First-principles data

Calculations on Tl2BiCuCl6 (space group I4mm, #107) with r2SCAN+rVV10 yield a volume of 27 Å³ per atom. Calculations on MnNb(PO4)2 (space group P21/m) with r2SCAN+U yield a Curie Weiss temperature of -19 K. With r2SCAN meta-GGA, we obtain for MgZrNi2 (space group P4/mmm, #123) a nearest neighbours (Zr–Ni) of 2.68 Å and a nearest neighbours (Mg–Ni) of 2.77 Å. Calculations on Sc3Sn (space group Pmmn) with r2SCAN meta-GGA yield an electrons per atom (filled shells, Sc 3d) of 1.9, a band centre from the Fermi level (filled shells, Sc 3d) of -1.16 eV, an electrons per atom (filled shells, Sn 5s) of 1.4, a band centre from the Fermi level (filled shells, Sn 5s) of -7.89 eV, an electrons per atom (filled shells, Sn 5p) of 3.4 and a band centre from the Fermi level (filled shells, Sn 5p) of -2.66 eV. With r2SCAN+U, we obtain for RbCr(SO4)2 (space group P-3, #147) an electrons per atom (filled shells, Rb 4p) of 6.0, a band centre from the valence band top (filled shells, Rb 4p) of -8.40 eV, an electrons per atom (filled shells, Cr 3d) of 4.0, a band centre from the valence band top (filled shells, Cr 3d) of -2.30 eV, an electrons per atom (filled shells, S 3p) of 1.2 and a band centre from the valence band top (filled shells, S 3p) of -6.68 eV. With r2SCAN meta-GGA, we obtain for Mg7In2Ga2 (space group C2/m) a plasma frequency of 5.27 eV, a rms Fermi velocity of 8.18 ×10⁵ m/s, a resistivity times mean free path of 15.5 ×10⁻¹⁶ Ω m², a lowest plasma frequency of 4.75 eV, a highest plasma frequency of 5.75 eV and a resistivity times mean free path along best axis of 13.5 ×10⁻¹⁶ Ω m². Calculations on C11H13ON4Cl (space group P1, #1) with r2SCAN+rVV10 yield a nearest neighbours (C–Cl) of 1.74 Å. Calculations on Ba7SnBi2O2 (space group I4/mmm, #139) with r2SCAN+rVV10 yield a mean Bader basin volume (Ba) of 29.3 Å³, a mean Bader basin volume (Sn) of 56.0 Å³, a mean Bader basin volume (Bi) of 62.0 Å³ and a mean Bader basin volume (O) of 16.7 Å³. With r2SCAN meta-GGA, we obtain for La5Pd6 (space group Cmmm, #65) a states at the Fermi level per eV per atom of its element (La 5d) of 0.92, a states at the Fermi level per eV per atom of its element (La 4f) of 0.082 and a states at the Fermi level per eV per atom of its element (Pd 4d) of 0.12. With r2SCAN meta-GGA, we obtain for MnFe5Al4 (space group Pmm2, #25) a plasma frequency of 1.90 eV, a rms Fermi velocity of 1.89 ×10⁵ m/s, a resistivity times mean free path of 29.1 ×10⁻¹⁶ Ω m², a lowest plasma frequency of 1.55 eV, a highest plasma frequency of 2.34 eV and a resistivity times mean free path along best axis of 20.5 ×10⁻¹⁶ Ω m². Calculations on Ce2Ir3Cu (space group R-3m, #166) with r2SCAN meta-GGA yield a mean Bader basin volume (Ce) of 17.7 Å³, a mean Bader basin volume (Ir) of 19.3 Å³ and a mean Bader basin volume (Cu) of 11.9 Å³. With r2SCAN meta-GGA, we obtain for GdNiAl2 (space group Cmcm, #63) a plasma frequency of 3.86 eV, a rms Fermi velocity of 4.70 ×10⁵ m/s, a resistivity times mean free path of 17.4 ×10⁻¹⁶ Ω m², a lowest plasma frequency of 3.34 eV, a highest plasma frequency of 4.38 eV and a resistivity times mean free path along best axis of 13.6 ×10⁻¹⁶ Ω m².